First-principles data

1. marrite (AgPbAsS3): B1WC calculated widest gap in the density of states around E_F 2.180 eV, calculated energy gap between occupied and unoccupied states 2.180 eV
2. arsenic (P-3m1), 2D form, 2 layers: LDA+SOC EA 4.45 eV
3. Ti2V2CN3 (R-3m): MACE-MPA-0 (machine-learned potential) incompressibility 268 GPa
4. strontium peroxide (Immm): HSE06 cell length a 4.210 Å, b-axis lattice constant 4.450 Å, lattice parameter c 4.907 Å, density 4.321 g cm⁻³, avg. NN distance r_NN 1.841 Å, Sr–neighbour distance averaged over the 8 closest atoms 2.569 Å; vs experiment: SrO2 (tetragonal, I4/mmm): density = 4.78 g/cm³ (298 K)